Al3Sc (scandium trialuminide) [Pm-3m], B bound to the Al vacancy / RPBE on rescaled r2SCAN geometries (remark: not checked against measurements) / base-10 logarithm of the number of vacancies per host atom needed to bind half of the boron atoms at 100 °C: -9.7 / base-10 logarithm of the number of vacancies per host atom needed to bind half of the boron atoms at 400 °C: -6.1 / base-10 logarithm of the number of vacancies per host atom needed to bind half of the boron atoms at 800 °C: -4.4